Crystal & System & Theory & Remark & Energy relative to 2 perovskite SrHfO3 + 1 rock-salt SrO [meV per formula unit] \\
\hline
Ruddlesden–Popper (RP) compound Sr3Hf2O7 & at equilibrium lattice parameters & r2SCAN+rVV10 & not checked against measurements & 109.9 \\